Formula, Space group, Method, Remark, E_form [eV atom⁻¹]
Rb2Pt4SeS5, Cm, DFT (LDA), doubtful: it includes the strain energy of another functional's geometry, -0.78